First-principles data

When tetragonal Zr₂RuHg in P4/mmm, no. 123 (fixed Zr₂RuZn cell) is calculated with HSE06, the softest optical mode frequency at q = 0 (negative if unstable) is 100.2 cm^-1.

We ran r2SCAN on hexagonal Si₅C in P6̄m2, no. 187 (uniaxially strained by -3% along [11̄00]) and found that its softest optical mode frequency at q = 0 (negative if unstable) is 73.55 cm^-1.

We ran LDA on AgAlTe2 in P-4m2 and found that its elastic constant C13 is 48.36 GPa, its elastic constant C33 is 74.17 GPa, its elastic constant C44 is 23.12 GPa, its Poisson's ratio ν_H in the Hill approximation is 0.359, its aggregate compressional wave velocity V_P is 3.768 km s⁻¹ and its v_t (polycrystal) is 1.769 km s⁻¹.

We ran HISS+SOC on tetragonal TiIr₂In in P4/mmm, no. 123 (fixed ScIr₂In cell) and found that its calculated band-gap energy is 0.0 eV.

We ran HSE06 on monoclinic ordered HgIn₀.₅Al₀.₅Br₂ in Cm, no. 8 and found that its calculated band-gap energy is 1.5 eV.

We ran PET-OMat-S (machine-learned potential) on orthorhombic CaLaAu₄ in Imm2, no. 44 and found that its atomic volume is 24 A^3/atom.

We ran TASK on trigonal In₂GaN₂As in P3m1, no. 156 (+4.5% shear deformation between [11̄00] and [112̄0]) and found that its calculated band-gap energy is 0.0 eV.

We ran PBEsol+D3 on trigonal In₄Bi in P3̄m1, no. 164 and found that its DOS within ~0.2 eV of E_F is 0.438 states/eV per atom.

We ran r2SCAN on CsNaIn2O2 in Cm (remark: without LO-TO splitting) and found that its highest optical phonon frequency at Γ is 417 cm^-1.

When hexagonal V₂InN in P6₃/mmc, no. 194 is calculated with OFR2, the ΔE_f is -0.7 eV atom⁻¹.

We ran r2SCAN on cubic Ca₂ScRuO₆ in Fm3̄m, no. 225 (remark: not the ground state) and found that its magnetic moment per atom is 0.3 μB per atom.

We ran r2SCAN+D3(BJ)-ATM on monoclinic ordered Cd₀.₂₅Zn₀.₇₅WO₄ in P2, no. 3 (fixed MgZn₃W₄O₁₆ cell) and found that its calculated smallest direct gap is 3.372 eV.